Computed values

When Bi3Sn6In6Cu8Sb in Pm, No. 6 is calculated with MACE-MPA-0 (machine-learned potential), the energy of mixing from Cu4In3Sn3Sb2 and Cu4In3Sn3Bi2 in the R3m structure is -2.166 meV/atom.